Simulation summary

Calculations on gaseous SbCl3(NHMe2) (name: trichloro(dimethylamine)antimony) with binary-encounter-Bethe (BEB) theory on G0W0 levels//ωB97X-D3(BJ) (remark: not checked against measurements) yield a total electron-impact ionization cross section at 70 eV of 23.9 Å², a total electron-impact ionization cross section at 100 eV of 22.7 Å², a total electron-impact ionization cross section at 200 eV of 17.4 Å², a total electron-impact ionization cross section at 500 eV of 9.94 Å² and a total electron-impact ionization cross section at 1000 eV of 5.95 Å². With binary-encounter-Bethe (BEB) theory on G0W0 levels//ωB97X-D3(BJ), we obtain for gaseous Cu(OMe)2 (name: dimethoxocopper) (remark: not checked against measurements) a total electron-impact ionization cross section at 70 eV of 12.8 Å², a total electron-impact ionization cross section at 100 eV of 13.1 Å², a total electron-impact ionization cross section at 200 eV of 11.5 Å², a total electron-impact ionization cross section at 500 eV of 7.45 Å² and a total electron-impact ionization cross section at 1000 eV of 4.75 Å². With binary-encounter-Bethe (BEB) theory on G0W0 levels//ωB97X-D3(BJ), we obtain for gaseous B(SH)3 (name: tris(sulfanyl)borane) (remark: not checked against measurements) a total electron-impact ionization cross section at 70 eV of 14.3 Å², a total electron-impact ionization cross section at 100 eV of 13.3 Å², a total electron-impact ionization cross section at 200 eV of 9.95 Å², a total electron-impact ionization cross section at 500 eV of 5.56 Å² and a total electron-impact ionization cross section at 1000 eV of 3.30 Å². Calculations on gaseous V(NCO)4 (name: tetrakis(isocyanato)vanadium) with binary-encounter-Bethe (BEB) theory on G0W0 levels//ωB97X-D3(BJ) (remark: not checked against measurements) yield a total electron-impact ionization cross section at 70 eV of 21.0 Å², a total electron-impact ionization cross section at 100 eV of 21.5 Å², a total electron-impact ionization cross section at 200 eV of 18.4 Å², a total electron-impact ionization cross section at 500 eV of 11.5 Å² and a total electron-impact ionization cross section at 1000 eV of 7.16 Å². Calculations on gaseous AlMe2(nPr) (name: dimethyl(propyl)aluminium) with binary-encounter-Bethe (BEB) theory on G0W0 levels//ωB97X-D3(BJ) (remark: not checked against measurements) yield a total electron-impact ionization cross section at 70 eV of 19.1 Å², a total electron-impact ionization cross section at 100 eV of 18.2 Å², a total electron-impact ionization cross section at 200 eV of 14.0 Å², a total electron-impact ionization cross section at 500 eV of 8.02 Å² and a total electron-impact ionization cross section at 1000 eV of 4.81 Å². Calculations on gaseous VMe3 (name: trimethylvanadium) with binary-encounter-Bethe (BEB) theory on G0W0 levels//ωB97X-D3(BJ) (remark: not checked against measurements) yield a total electron-impact ionization cross section at 70 eV of 14.9 Å², a total electron-impact ionization cross section at 100 eV of 14.4 Å², a total electron-impact ionization cross section at 200 eV of 11.4 Å², a total electron-impact ionization cross section at 500 eV of 6.74 Å² and a total electron-impact ionization cross section at 1000 eV of 4.09 Å². With binary-encounter-Bethe (BEB) theory on G0W0 levels//ωB97X-D3(BJ), we obtain for gaseous MnCl(CO)4 (name: tetracarbonylchloromanganese) (remark: not checked against measurements) a total electron-impact ionization cross section at 70 eV of 18.4 Å², a total electron-impact ionization cross section at 100 eV of 18.7 Å², a total electron-impact ionization cross section at 200 eV of 16.1 Å², a total electron-impact ionization cross section at 500 eV of 10.1 Å² and a total electron-impact ionization cross section at 1000 eV of 6.30 Å². Calculations on gaseous Ga(OAc) (name: (acetato)gallium) with binary-encounter-Bethe (BEB) theory on G0W0 levels//ωB97X-D3(BJ) (remark: not checked against measurements) yield a total electron-impact ionization cross section at 70 eV of 11.0 Å², a total electron-impact ionization cross section at 100 eV of 11.1 Å², a total electron-impact ionization cross section at 200 eV of 9.33 Å², a total electron-impact ionization cross section at 500 eV of 5.88 Å² and a total electron-impact ionization cross section at 1000 eV of 3.71 Å². With binary-encounter-Bethe (BEB) theory on G0W0 levels//ωB97X-D3(BJ), we obtain for gaseous OsH4 (name: osmium tetrahydride) (remark: not checked against measurements) a total electron-impact ionization cross section at 70 eV of 8.85 Å², a total electron-impact ionization cross section at 100 eV of 8.42 Å², a total electron-impact ionization cross section at 200 eV of 6.54 Å², a total electron-impact ionization cross section at 500 eV of 3.80 Å² and a total electron-impact ionization cross section at 1000 eV of 2.29 Å². Calculations on gaseous GaH3(NMe3) (name: trihydrido(trimethylamine)gallium) with binary-encounter-Bethe (BEB) theory on G0W0 levels//ωB97X-D3(BJ) (remark: not checked against measurements) yield a total electron-impact ionization cross section at 70 eV of 15.4 Å², a total electron-impact ionization cross section at 100 eV of 15.0 Å², a total electron-impact ionization cross section at 200 eV of 12.1 Å², a total electron-impact ionization cross section at 500 eV of 7.36 Å² and a total electron-impact ionization cross section at 1000 eV of 4.57 Å². Calculations on gaseous MoCl4(PMe3) (name: tetrachloro(trimethylphosphine)molybdenum) with binary-encounter-Bethe (BEB) theory on G0W0 levels//ωB97X-D3(BJ) (remark: not checked against measurements) yield a total electron-impact ionization cross section at 70 eV of 32.6 Å², a total electron-impact ionization cross section at 100 eV of 31.2 Å², a total electron-impact ionization cross section at 200 eV of 24.0 Å², a total electron-impact ionization cross section at 500 eV of 13.8 Å² and a total electron-impact ionization cross section at 1000 eV of 8.27 Å². Calculations on gaseous HiPr-fmd (name: N,N'-diisopropylformamidine) with binary-encounter-Bethe (BEB) theory on G0W0 levels//ωB97X-D3(BJ) (remark: not checked against measurements) yield a total electron-impact ionization cross section at 70 eV of 24.9 Å², a total electron-impact ionization cross section at 100 eV of 24.2 Å², a total electron-impact ionization cross section at 200 eV of 19.2 Å², a total electron-impact ionization cross section at 500 eV of 11.2 Å² and a total electron-impact ionization cross section at 1000 eV of 6.78 Å².